Computed values

Formula & System & Functional & Remark & Result \\
\hline
bare Ge(111), with adatoms and rest atoms (2×2) & etch step CH2F2(g) → CH2F (on 1 Ge) + F (on 1 Ge) (CH2F2 breaking its C-F bond), 1.66 nm² slab model & rev-vdW-DF2//r2SCAN+rVV10 & not checked against measurements & adsorption energy before reaction (negative if bound) -0.20 eV; reaction energy (from the separated reactants to the product) -1.21 eV \\
adsorbate-free hexagonal La$_2$O$_3$(0001) & etch step SOCl2(g) → Cl (on 2 La) + SOCl (on 1 La and 1 O), with the surface's La-O formed (SOCl2 breaking its S-Cl bond), 1.20 nm² slab model & HSE06-D3(BJ)//r2SCAN+rVV10 & not checked against measurements; the adsorbed state is a chemically bound adduct; the path starts from an adduct & adsorption energy before reaction (negative if bound) -1.16 eV \\
hydrogen-covered germanium (001) 2×1 surface & reaction Cl(g) + H* → HCl(g) (abstraction by a radical) at a surface Ge atom, lateral cell area of 2.56 nm² & rev-vdW-DF2//r2SCAN+rVV10 & not checked against measurements; an electron probably moves on adsorption; other bonds change too; the surface has already gained unpaired spins & adsorption energy before reaction (negative if bound) -1.89 eV \\
hydroxylated bixbyite Y$_2$O$_3$(111) with 3.1×10¹⁴ cm⁻² bridging OH groups & reaction O-Y(C5H5)2* + H2O → O-Y(C5H5)(OH)* + CpH (co-reactant's ligand exchange; following O-H* + YCp3 → O-Y(C5H5)2* + CpH; the grafted Y is bonded to one O and one OH of the surface), lateral cell area of 1.94 nm² & ωB97M-V//r2SCAN+rVV10 & not checked against measurements & adsorption energy before reaction (negative if bound) -1.05 eV; reaction energy (from the separated reactants to the separated products) 0.24 eV; reaction energy (from the separated reactants to the separated products, at the best site found) -0.22 eV; reaction energy (from the separated reactants to the adsorbed products, before desorption) -0.36 eV; desorption energy of the gaseous product 0.60 eV \\
SiO$_2$(101) surface in the α-cristobalite phase with a silanol number of 4.9 OH/nm² (single silanols) & etch step (*O)3Si(SH) + HCl(g) → (*O)3SiCl + H2S(g) (HCl replacing SH), 1.63 nm² slab model & HSE06-D3(BJ)//r2SCAN+rVV10 & not checked against measurements & adsorption energy before reaction (negative if bound) -0.45 eV \\
bare ZrN(100) & etch step *NH + HF(g) → F (on 1 Zr) + *NH-H (HF splitting its H-F bond; once the site has reacted with 1 HF), 1.36 nm² cell & r2SCAN+rVV10 & not checked against measurements & adsorption energy before reaction (negative if bound) -1.34 eV; reaction energy (from the separated reactants to the product) -2.22 eV \\
bare GaP(110) surface & etch step HF(g) → F (on 1 Ga) + H (on 1 P) (HF splitting its H-F bond, starting over Ga and P), A = 1.25 nm² per surface cell & r2SCAN+rVV10 & not checked against measurements & adsorption energy before reaction (negative if bound) -0.67 eV; reaction energy (from the separated reactants to the product) -1.04 eV; energy of the same dissociation (from the separated reactants to its lowest product found, which may be bonded otherwise than in the equation) -1.26 eV \\
a-Si$_3$N$_4$ with coverages of 4.3 nm⁻² for F and 4.3 nm⁻² for NH & etch step (*N)2SiF2 + H(g) → (*N)SiF2• + *NH (H• breaking the Si-N back bond, from the N side; once the site has reacted with 1 HF), cleaving the 1.74 Å bond of one Si at the site, initially bound to F (1.58, 1.58 Å) and N (1.72, 1.74 Å), 1.16 nm² slab cell & RPBE//r2SCAN+rVV10 & not checked against measurements; one patch of a glass that a learned potential made; one site of one small amorphous model; the surface is metastable, as it has a lower form & adsorption energy before reaction (negative if bound) 0.08 eV; reaction energy (from the separated reactants to the product, at the best site found) -0.64 eV \\
clean Ag(111) & reaction TiCl4 → TiCl3* + Cl* (dissociative adsorption), lateral cell area of 1.15 nm² & RPBE//r2SCAN+rVV10 & not checked against measurements & adsorption energy before reaction (negative if bound) 0.53 eV; reaction energy (from the separated reactants to the product) 1.18 eV \\
β2 phase of the otherwise clean GaAs(001)-(2×4) surface & reaction AsH3(g) + Cl* → AsH2* + HCl(g) (exchange with a surface group; the molecule's H atom bonds to the surface group's Cl atom, and the rest of the molecule stays on the surface) at a surface Ga atom at the trench's edge, co-adsorbed H on an adjacent As, slab supercell with 2.55 nm² surface area per side & RPBE//r2SCAN+rVV10 & not checked against measurements & adsorption energy before reaction (negative if bound) -0.07 eV; reaction energy (from the separated reactants to the separated products) 0.53 eV; reaction energy (from the separated reactants to the adsorbed products, before desorption) 0.66 eV; desorption energy of the gaseous product -0.13 eV \\
hydroxylated rutile SnO$_2$ (110) surface with terminal and bridging OH densities of 4.7 and 4.7 nm⁻² respectively & reaction O-InEt2* + H2O → O-InEt(OH)* + C2H6 (co-reactant's ligand exchange; following O-H* + InEt3 → O-InEt2* + C2H6; the grafted In is bonded to one O and one OH of the surface), lateral cell area of 1.29 nm² & rev-vdW-DF2//r2SCAN+rVV10 & not checked against measurements; sensitive to the slab's thickness & adsorption energy before reaction (negative if bound) -0.74 eV; reaction energy (from the separated reactants to the separated products) -0.98 eV; reaction energy (from the separated reactants to the adsorbed products, before desorption) -1.20 eV; desorption energy of the gaseous product 0.22 eV \\
chlorinated α-Al$_2$O$_3$(0001) carrying 5.1 terminal Cl and 5.1 μ-OH groups per nm² & reaction O-H* + SiCl4 → O-SiCl3* + HCl (first ligand exchange), lateral cell size 1.37 nm² & rev-vdW-DF2//r2SCAN+rVV10 & not checked against measurements & adsorption energy before reaction (negative if bound) -0.23 eV; reaction energy (from the separated reactants to the separated products) 1.77 eV; reaction energy (from the separated reactants to the separated products, at the best site found) 1.56 eV; reaction energy (from the separated reactants to the adsorbed products, before desorption) 1.62 eV; desorption energy of the gaseous product 0.15 eV \\